Simulation summary

According to r²SCAN, KNi2As2 (I4/mmm) has a formation energy per atom of -0.44 eV per atom.

At the HSE06 level, Mg2BeH6 (P-1) shows a computed Eg (direct) of 4.70 eV.

According to r2SCAN+D4, PBr4Cl5 (P1) has a total magnetic moment per atom of 0.00 μB per atom.

According to PBE, trigonal yttrium platinum iodide (Y2PtI2) (P-3m1, no. 164) has a volume per atom of 34.9 A^3/atom.